clean amorphous HfO2, surface Hf atom (bonded to 5 O, and to O of the adsorbate; 1.9 Å below the adsorbate-free surface's top heavy atom) beside reacted MeOH (split into CH3O (on Hf) and H (on O)), adsorption density 0.84 nm⁻² by r²SCAN ΔSCF on r²SCAN+rVV10 geometries (remark: its lab check passed, but had no case like this; one small patch, and a learned potential made the glass; its calibration, in a metal, may not carry over; other products may be lower; less sure for a transition metal in a compound) => Hf 4f7/2 BE (vs. E_vac of the adsorbate-free surface, one-point calibration to experiment) 21.36 eV